- CsTl2U3S8 [Cm]: r²SCAN+rVV10 magnetisation 0.13 T
- Pd2SnTe3 [P-3m1]: r²SCAN+rVV10 nearest neighbours (Pd–Te) 2.67 Å, nearest neighbours (Pd–Sn) 2.79 Å